DFT results

With DFT-PBE, we obtain for MgZnSiGeO6 [R3, no. 146] (remark: doubtful) a hole mass (harmonic mean over directions) of 2.670 m_e.